Simulation summary

Formula	Symmetry	Theory	Result
Rb3Ag2I5	Immm	SevenNet-l3i5+D3(BJ) (machine-learned potential)	shear modulus (Hill average) 6.00 GPa; Young's modulus (Hill average) 16.01 GPa; Poisson's ratio (Hill average) 0.334; longitudinal speed of sound in a polycrystal 2.238 km/s; transverse speed of sound in a polycrystal 1.117 km/s; elastic Debye temperature 110.8 K
Ru4ZrGe3	Im-3m	PET-OMat-S (machine-learned potential)	shear modulus (Hill average) 75.86 GPa; Young's modulus (Hill average) 201.8 GPa; highest zone-centre vibration of the computed cell 258.8 cm⁻¹; energy of mixing from RuGe and RuZr in the Pm-3m structure -38.07 meV/atom; Poisson's ratio (Hill average) 0.330; longitudinal speed of sound in a polycrystal 5.465 km/s
CuSbS	Pmn2_1	MACE-MPA-0 (machine-learned potential)	shear modulus (Hill average) 21.20 GPa; Young's modulus (Hill average) 57.66 GPa; Poisson's ratio (Hill average) 0.360; longitudinal speed of sound in a polycrystal 3.990 km/s; transverse speed of sound in a polycrystal 1.865 km/s; elastic Debye temperature 231.3 K
Ca2AlNbO6	Fm-3m	MACE-MPA-0 (machine-learned potential)	shear modulus (Hill average) 94.49 GPa; Young's modulus (Hill average) 239.6 GPa; elastic constant C11 305.7 GPa; elastic constant C12 105.4 GPa; elastic constant C44 90.90 GPa; highest zone-centre vibration of the computed cell 857.6 cm⁻¹
TiNbMo2	Fm-3m	PET-OMAD-S (machine-learned potential)	shear modulus (Hill average) 35.23 GPa; Young's modulus (Hill average) 99.21 GPa; elastic constant C11 260.6 GPa; elastic constant C12 139.1 GPa; elastic constant C44 24.06 GPa; Poisson's ratio (Hill average) 0.408
Al3N2P	P31m	PET-OMat-S (machine-learned potential)	shear modulus (Hill average) 78.75 GPa; Young's modulus (Hill average) 197.7 GPa; elastic constant C11 243.6 GPa; elastic constant C12 83.99 GPa; elastic constant C13 73.28 GPa; elastic constant C33 264.5 GPa
Al2S2Te	I4_1md	DFT-LDA	shear modulus (Hill average) 21.49 GPa; Young's modulus (Hill average) 52.22 GPa; elastic constant C11 64.62 GPa; elastic constant C12 10.68 GPa; elastic constant C13 16.96 GPa; elastic constant C33 56.38 GPa
PtPbSe	Pca21	PET-MAD-S 1.6 (machine-learned potential)	shear modulus (Hill average) 44.72 GPa; Young's modulus (Hill average) 116.2 GPa; Poisson's ratio (Hill average) 0.299; longitudinal speed of sound in a polycrystal 3.612 km/s; transverse speed of sound in a polycrystal 1.934 km/s; elastic Debye temperature 228.5 K